Computed values

Q: What does r2SCAN give for the (110) surface of MnFe2B in I-4 (11.8 Å film)?
A: The mean distance to the nearest neighbour is 2.135 Å, the distance between the film's outermost nuclei is 11.26 Å and the shortest distance between two atoms is 2.104 Å.

Q: What does r2SCAN give for the (10-10) surface of In3Ir2Mg3Pt in P-62m (19.7 Å film)?
A: The mean distance to the nearest neighbour is 2.704 Å, the distance between the film's outermost nuclei is 18.42 Å and the shortest distance between two atoms is 2.597 Å.

Task: estimate the r²SCAN+D3(BJ) result for a sheet of TaTe6Zr2 in C2/m (1 layer).
Answer: mean distance to the nearest neighbour 2.851 Å, height between the outermost atoms 3.659 Å, lattice constant a 3.877 Å and lattice constant b 20.21 Å

Q: What does r2SCAN give for the (100) surface of Hf8Si in I4/mmm (13.9 Å film)?
A: The mean distance to the nearest neighbour is 2.968 Å, the distance between the film's outermost nuclei is 12.25 Å and the shortest distance between two atoms is 2.739 Å.

Q: What does r2SCAN give for the (100) surface of Ni3Ti in I4/mmm (5.3 Å film)?
A: The mean distance to the nearest neighbour is 2.467 Å, the distance between the film's outermost nuclei is 3.522 Å and the shortest distance between two atoms is 2.453 Å.

Task: estimate the r2SCAN result for the (001) surface of ZrGa2Al3 in C2/c (11.7 Å film).
Answer: mean distance to the nearest neighbour 2.648 Å, distance between the film's outermost nuclei 10.21 Å and shortest distance between two atoms 2.542 Å

Task: estimate the r2SCAN result for the (100) surface of HfNiSi3 in Cmmm (7.7 Å film).
Answer: mean distance to the nearest neighbour 2.326 Å, distance between the film's outermost nuclei 6.103 Å and shortest distance between two atoms 2.158 Å

Q: What does r2SCAN give for the (101) surface of Sc4ZrN4 in I4/m (11.4 Å film)?
A: The mean distance to the nearest neighbour is 2.131 Å, the distance between the film's outermost nuclei is 10.36 Å and the shortest distance between two atoms is 2.038 Å.

Q: What does r2SCAN give for the (0001) surface of Ca6Sn2O in P-3m1 (11.3 Å film)?
A: The mean distance to the nearest neighbour is 2.627 Å, the distance between the film's outermost nuclei is 8.472 Å and the shortest distance between two atoms is 2.345 Å.

Q: What does r2SCAN give for the (100) surface of CoLaSb2 in P4/nmm (6.5 Å film)?
A: The mean distance to the nearest neighbour is 2.827 Å, the distance between the film's outermost nuclei is 4.768 Å and the shortest distance between two atoms is 2.511 Å.

Task: estimate the PBEsol result for the (110) surface of CoFeSb2Ti2 in I-42d (6.2 Å film).
Answer: mean distance to the nearest neighbour 2.421 Å, distance between the film's outermost nuclei 4.382 Å and shortest distance between two atoms 2.349 Å

Task: estimate the r2SCAN result for the (11-20) surface of C3Si4Sn in R3m (8.3 Å film).
Answer: mean distance to the nearest neighbour 1.938 Å, distance between the film's outermost nuclei 8.055 Å and shortest distance between two atoms 1.761 Å

Task: estimate the r2SCAN result for the (010) surface of TiTaMo3 in Fmm2 (9.1 Å film).
Answer: mean distance to the nearest neighbour 2.699 Å, distance between the film's outermost nuclei 6.942 Å and shortest distance between two atoms 2.674 Å

Q: What does r2SCAN give for the (100) surface of GaLaRh in P4/nmm (8.6 Å film)?
A: The mean distance to the nearest neighbour is 2.631 Å, the distance between the film's outermost nuclei is 6.793 Å and the shortest distance between two atoms is 2.508 Å.

Task: estimate the PBEsol result for the (10-10) surface of MnCoGe in P-62m (15.8 Å film).
Answer: mean distance to the nearest neighbour 2.372 Å, distance between the film's outermost nuclei 14.43 Å and shortest distance between two atoms 2.284 Å

Q: What does HSE06 give for the (111) surface of CdO in Pm-3n (3.6 Å film)?
A: The mean distance to the nearest neighbour is 2.032 Å, the distance between the film's outermost nuclei is 1.808 Å and the shortest distance between two atoms is 2.032 Å.

Task: estimate the r2SCAN result for the (10-10) surface of Co2CuTi3 in P-3m1 (10.9 Å film) (remark: doubtful).
Answer: mean distance to the nearest neighbour 2.486 Å, distance between the film's outermost nuclei 9.623 Å and shortest distance between two atoms 2.349 Å

Task: estimate the PBEsol result for the (001) surface of Cu6NiPt5 in Immm (17.1 Å film).
Answer: mean distance to the nearest neighbour 2.563 Å, distance between the film's outermost nuclei 15.16 Å and shortest distance between two atoms 2.517 Å

Task: estimate the r2SCAN result for the (010) surface of Ti2VSi2Ge in Cmmm (6.4 Å film) (remark: doubtful).
Answer: mean distance to the nearest neighbour 2.564 Å, distance between the film's outermost nuclei 4.555 Å and shortest distance between two atoms 2.528 Å

Q: What does r2SCAN give for the (110) surface of AgAuSb in F-43m (9.1 Å film)?
A: The mean distance to the nearest neighbour is 2.724 Å, the distance between the film's outermost nuclei is 7.501 Å and the shortest distance between two atoms is 2.669 Å.

Q: What does r2SCAN give for the (110) surface of AgMg2Ni in Fm-3m (6.7 Å film)?
A: The mean distance to the nearest neighbour is 2.664 Å, the distance between the film's outermost nuclei is 4.617 Å and the shortest distance between two atoms is 2.548 Å.

Q: What does r2SCAN give for the (100) surface of In3Ru in Pnma (3.6 Å film)?
A: The mean distance to the nearest neighbour is 2.624 Å, the distance between the film's outermost nuclei is 3.037 Å and the shortest distance between two atoms is 2.616 Å.

Q: What does r2SCAN give for the (100) surface of Ca8Ga2Si in C2/m (8.5 Å film)?
A: The mean distance to the nearest neighbour is 3.008 Å, the distance between the film's outermost nuclei is 8.476 Å and the shortest distance between two atoms is 2.924 Å.

Q: What does PBEsol give for the (001) surface of AsCr2 in P4/nmm (12.4 Å film)?
A: The mean distance to the nearest neighbour is 2.447 Å, the distance between the film's outermost nuclei is 10.08 Å and the shortest distance between two atoms is 2.392 Å.

Q: What does PBEsol give for a (110) film of PdNi4 (about 8 Å thick ({210} on the underlying cubic axes), with Pt for the outermost Ni)?
A: The mean distance to the nearest neighbour is 2.452 Å, the height between the outermost atoms is 7.297 Å and the distance from a replaced site to the nearest atom of the rest of the film is 2.459 Å.

Q: What does r2SCAN give for the (001) surface of Rh6Ti5V in Immm (12.1 Å film)?
A: The mean distance to the nearest neighbour is 2.570 Å, the distance between the film's outermost nuclei is 10.53 Å and the shortest distance between two atoms is 2.477 Å.

Q: What does r2SCAN give for the (11-20) surface of CoNi2Si4Ti2 in P3m1 (7.7 Å film)?
A: The mean distance to the nearest neighbour is 2.296 Å, the distance between the film's outermost nuclei is 5.926 Å and the shortest distance between two atoms is 2.222 Å.

Q: What does PBEsol give for the (100) surface of CoNb8 in I4/mmm (14.4 Å film)?
A: The mean distance to the nearest neighbour is 2.684 Å, the distance between the film's outermost nuclei is 12.57 Å and the shortest distance between two atoms is 2.492 Å.

Q: What does r2SCAN give for the (10-10) surface of CN2Zr6 in P-31m (4.9 Å film)?
A: The mean distance to the nearest neighbour is 2.130 Å, the distance between the film's outermost nuclei is 3.215 Å and the shortest distance between two atoms is 2.072 Å.

Q: What does PBEsol give for the (001) surface of C3Hf2V2 in C2/m (14.9 Å film)?
A: The mean distance to the nearest neighbour is 2.052 Å, the distance between the film's outermost nuclei is 13.20 Å and the shortest distance between two atoms is 1.905 Å.

Q: What does PBEsol give for a (11-20) film of MgCd2HgTe4 (about 9 Å thick, with S for the outermost Te)?
A: The mean distance to the nearest neighbour is 2.565 Å, the height between the outermost atoms is 6.520 Å and the distance from a replaced site to the nearest atom of the rest of the film is 2.399 Å.

Task: estimate the r2SCAN result for the (110) surface of Rh4Sc in I4/m (8.6 Å film).
Answer: mean distance to the nearest neighbour 2.608 Å, distance between the film's outermost nuclei 7.387 Å and shortest distance between two atoms 2.596 Å